First-principles data

Calculations on alpha-HfNBr with r2SCAN+D4, averaged at 300 K yield a mean hole mass of 0.65 mₑ.
Calculations on RbCaSb (P4/nmm, No. 129) with a calculation of effective masses (r2SCAN on HSE06's structure, without spin-orbit coupling) yield a mean hole mass of 3.12 mₑ, a density-of-states mass of the electrons of 0.83 mₑ, an electron mass in the lightest direction of 0.44 mₑ, an electron mass in the heaviest direction of 0.63 mₑ, an electrons' distance to the next band at their edge of 0.55 eV and a density-of-states mass of the holes of 11.56 mₑ.
With a calculation of effective masses (r2SCAN on HSE06's structure, without spin-orbit coupling), we obtain for CsLuZnSe3 (Cmcm) a mean hole mass of 0.70 mₑ, a density-of-states mass of the electrons of 1.11 mₑ, an electron mass in the lightest direction of 0.24 mₑ, an electron mass in the heaviest direction of 2.76 mₑ, an electrons' distance to the next band at their edge of 0.54 eV and a density-of-states mass of the holes of 1.25 mₑ.
With r2SCAN+rVV10, averaged at 300 K, we obtain for Ca₄GeS₅ (P2₁/m, No. 11) a mean hole mass of 0.58 mₑ.